Calculated properties

## YWN3 [R3c]
HSE06 hybrid DFT results
computed bandgap energy: 2.51 eV

## rhombohedral Ba2 Bi1 I3 Rb2 [R-3m]
r²SCAN+rVV10 results
crystal density: 4.54 g/cm^3
ΔE vs. competing phases: 0 meV per atom
atomisation energy per atom: 3.27 eV per atom